{"formula": "Ba₂Ag₃In₄Sn", "sg": "P4̄m2, no. 115", "xc": "r²SCAN", "occupation n_5p per In atom": 2.5, "barycentre of the filled part of the In 5p band referenced to the Fermi energy [eV]": -2.29, "occupation n_5s per Sn atom": 1.4, "barycentre of the filled part of the Sn 5s band referenced to the Fermi energy [eV]": -7.47, "occupation n_5p per Sn atom": 2.9, "barycentre of the filled part of the Sn 5p band referenced to the Fermi energy [eV]": -2.96}
{"formula": "Fr2RbCmCl6", "sg": "Fm-3m", "xc": "r²SCAN+rVV10", "occupation n_4p per Rb atom": 6.0, "DOS-weighted average of E − E_VBM over occupied Rb 4p states [eV]": -8.52, "occupation number n_6d per Cm atom": 1.8, "occupation number n_5f per Cm atom": 7.1, "occupied Cm 5f band center relative to the VBM [eV]": -0.98, "occupation n_3p per Cl atom": 5.6}
{"formula": "C₁₂H₈F₃N₃O", "sg": "P1̄, no. 2", "xc": "r²SCAN+rVV10", "occupation n_2p per C atom": 2.5, "DOS-weighted average of E − E_VBM over occupied C 2p states [eV]": -5.28, "occupation n_1s per H atom": 0.7, "DOS-weighted average of E − E_VBM over occupied H 1s states [eV]": -6.04, "occupation n_2p per O atom": 4.6, "DOS-weighted average of E − E_VBM over occupied O 2p states [eV]": -3.19}
{"formula": "Hf2Pt9Ga", "sg": "P4/mmm", "xc": "r²SCAN", "occupation n_5d per Hf atom": 2.9, "barycentre of the filled part of the Hf 5d band referenced to the Fermi energy [eV]": -3.99, "occupation n_5d per Pt atom": 8.9, "barycentre of the filled part of the Pt 5d band referenced to the Fermi energy [eV]": -3.65, "occupation n_4s per Ga atom": 1.3, "barycentre of the filled part of the Ga 4s band referenced to the Fermi energy [eV]": -6.93}